Calculated properties

With HSE06 hybrid DFT, we obtain for Bi2O2(SeO3) in Cm a calculated smallest valence-to-conduction band separation at the same k-point of 3.97 eV.
Calculations on TaScO4 in F-43m with HSE06 hybrid DFT yield a calculated smallest valence-to-conduction band separation at the same k-point of 6.30 eV, a D_calc of 2.84 g/cm^3 and an energy relative to the most stable decomposition products of 180 meV atom⁻¹.
Calculations on VZrF6 in Fm-3m with HSE06 hybrid DFT yield a calculated smallest valence-to-conduction band separation at the same k-point of 3.56 eV and a D_calc of 3.13 g/cm^3.
Calculations on MnSiO3 in Cc with HSE06 hybrid DFT yield a calculated smallest valence-to-conduction band separation at the same k-point of 3.98 eV.
Calculations on Bi2InTl2Cs3 in Cmcm with DFT (PBE) yield a calculated smallest valence-to-conduction band separation at the same k-point of 0.70 eV.
Calculations on Rb2CO3 in Pnma with r²SCAN+rVV10 yield a calculated smallest valence-to-conduction band separation at the same k-point of 4.50 eV.
With r²SCAN+U, we obtain for LiMn2O6P in P-1 a calculated smallest valence-to-conduction band separation at the same k-point of 1.54 eV.
Measurements on NaNO2 (Imm2) find an optical gap of 3.14 eV (293 K). With HSE06 hybrid DFT, we obtain for NaNO2 in Imm2 a calculated smallest valence-to-conduction band separation at the same k-point of 4.55 eV.
With HSE06 hybrid DFT, we obtain for TlAu3S2 in P-3m1 a calculated smallest valence-to-conduction band separation at the same k-point of 2.31 eV, a D_calc of 8.46 g/cm^3 and an energy relative to the most stable decomposition products of 50 meV atom⁻¹.
With HSE06 hybrid DFT, we obtain for zincochromite (Cr2ZnO4) a calculated smallest valence-to-conduction band separation at the same k-point of 4.60 eV.
With r²SCANh, we obtain for KNaCaSn in P4/nmm a calculated smallest valence-to-conduction band separation at the same k-point of 1.50 eV and a D_calc of 2.93 g/cm^3.
Calculations on SnYK in Pnma with HSE06 hybrid DFT yield a calculated smallest valence-to-conduction band separation at the same k-point of 1.22 eV.